First-principles data

We ran PBE on InGaO3 (Cm) (+1.6% uniaxial strain along [001], other dimensions held) and found that its electron band mass is 0.18 m0.

We ran PW91 on a two-dimensional (2D) nanosheet of platinum(IV) selenide (PtSe2) (+2.4% in-plane uniaxial strain perpendicular to the shortest lattice vector) and found that its electron band mass is 0.29 m0.

We ran PBE on InPS4 (I-4) and found that its electron band mass is 0.42 m0.

We ran LDA on TlAlTe2 (I4/mcm) (remark: doubtful: the gap is so narrow that the bands may be inverted) and found that its electron band mass is 0.35 m0.

We ran PBE on Ge5SiN8 (F-43m) (+0.5% uniaxial strain along [001]) and found that its electron band mass is 0.39 m0.

When CuAlTi2O6 (R3) (-2.25% biaxial strain in the (0001) plane, other dimensions held) is calculated with rev-vdW-DF2 (remark: doubtful), the electron band mass is 2.75 m0.

We ran LDA on a two-dimensional (2D) nanosheet of ordered GeSe0.5Te0.5 (remark: doubtful) and found that its electron band mass is 0.35 m0.

When HfZrGe2O8 (Amm2) is calculated with r2SCAN, the electron band mass is 0.29 m0.

We ran WC on ordered Na0.5Li0.5AlO2 (Pc) and found that its electron band mass is 0.44 m0.

When SiO2 (C2/c) (+3% uniaxial strain along [001], other dimensions held) is calculated with PBE, the electron band mass is 0.56 m0. When SiO2 (amorphous) is measured, the electron mass is 0.5 m_e (film, tunnelling effective mass, thermally grown thin oxide, Fowler-Nordheim tunnelling).

We ran PBEsol on Pb2HfTiO6 (R3m) (+1% biaxial strain in the (11-20) plane) and found that its electron band mass is 1.06 m0.

When Al1 As2 Ga4 In1 P4 (Cm) (ε_biax = +2% in the (100) plane) is calculated with r2SCAN, the electron band mass is 0.20 m0.

We ran PBEsol on cubic perovskite caesium lead fluoride and found that its electron band mass is 0.41 m0.

We ran PBE on C5 Pb2 Si3 (Cm) and found that its electron band mass is 0.32 m0.

When WMoSSe3 (P3m1) (+2% uniaxial strain along [11-20]) is calculated with LDA, the electron band mass is 0.72 m0.

When InAlSb2 (P3m1) is calculated with PBEsol+D3(BJ), the electron band mass is 0.03 m0.